compound, space group, functional, formation energy [eV per atom], lab value
trigonal LiRhS2 (lithium rhodium sulfide), P-3m1, r2SCAN, -0.99, -
MgSiO3, R3c, rMS-RPBEl, -2.47, MgSiO3 (phase not stated): formation enthalpy = -370.2 kcal/mol (298 K)